Ti5Se4 (I4/m), Li substituting for Ti (12-fold site), 6.67% Li by r²SCAN => electronic density of states near the Fermi level (within about 0.4 eV) 0.697 states/eV per atom
TaWSe2Te2 (P3m1), S substituting for Se (site 2 of 4), 1 in 12 by TM => electronic density of states near the Fermi level (within about 0.4 eV) 0.416 states/eV per atom
MgLa3Al2 (P-3m1) by HSE06 => electronic density of states near the Fermi level (within about 0.4 eV) 0.545 states/eV per atom
Au1 La1 Pd2 (Pmma, #51) by PBEsol => electronic density of states near the Fermi level (within about 0.4 eV) 0.390 states/eV per atom
Ba4 Ga2 O1 (P21/m, #11), Al on the Ga site (Al_{Ga}) (7-fold site), site fraction 1/8 by r²SCAN => electronic density of states near the Fermi level (within about 0.4 eV) 0.711 states/eV per atom
UOs2Si2 (Fmmm), Sb substituting for Si, 1 in 16 by r²SCAN => electronic density of states near the Fermi level (within about 0.4 eV) 0.576 states/eV per atom, total spin moment per cell 0.057 μB, largest local spin magnetic moment μ_spin 2.197 μB
Mo4 Ni3 (P6/mmm, #191), Cu on the Ni site (Cu_{Ni}), dopant: Cu, 8.33% by HSE06 (remark: doubtful: the cells may differ in a second way, such as a distortion that only some of them made, so their differences needn't come from the stated change) => electronic density of states near the Fermi level (within about 0.4 eV) 0.737 states/eV per atom
ordered Ta0.5Nb0.5N (P3m1, #156), Ti on the Nb site (Ti_{Nb}) (site 4 of 4), dopant: Ti, 25% by HISS => electronic density of states near the Fermi level (within about 0.4 eV) 0.152 states/eV per atom
Sb1 Se4 Ti1, neutral Se vacancy defect (Vac_{Se}) (next to 2 Sb and 1 Ti) in a sheet, 36-atom supercell by PBEsol => electronic density of states near the Fermi level (within about 0.4 eV) 0.290 states/eV per atom
As1 Ga2 In4 N5 (P1, #1) by rev-vdW-DF2 => electronic density of states near the Fermi level (within about 0.4 eV) 0.082 states/eV per atom
La3 Pd4 (R-3, #148), Ba on the La site (Ba_{La}), site fraction 1/12 by r²SCAN+SOC => electronic density of states near the Fermi level (within about 0.4 eV) 0.541 states/eV per atom
Mo1 V3 W3 (P-1, #2) by MVS => electronic density of states near the Fermi level (within about 0.4 eV) 0.725 states/eV per atom
C7 Hf1 Nb2 Ta4 (C2/m, #12), neutral Ta vacancy defect (Vac_{Ta}) (site 2 of 2), 28-atom supercell by r²SCAN-L => electronic density of states near the Fermi level (within about 0.4 eV) 0.264 states/eV per atom
Fe13 Ir3 (P4/mmm, #123) by PBEsol => electronic density of states near the Fermi level (within about 0.4 eV) 0.858 states/eV per atom, spin polarization around the Fermi energy 8.17 %, modulus of rigidity (Hill average) 100.2 GPa, Young's modulus E in the Hill approximation 259.8 GPa, stiffness matrix element C11 297.4 GPa, stiffness matrix element C12 171.2 GPa
Al3 Ni1 Pt1 Rh1 (P4mm, #99) by WC => electronic density of states near the Fermi level (within about 0.4 eV) 0.392 states/eV per atom
Hf4ZnSnN2 (P-6m2) by PBEsol => electronic density of states near the Fermi level (within about 0.4 eV) 0.355 states/eV per atom